- AlHf6N3 (aluminum hafnium nitride) [P21/m, #11]: DFT-r2SCAN volume 15.4 Å³/atom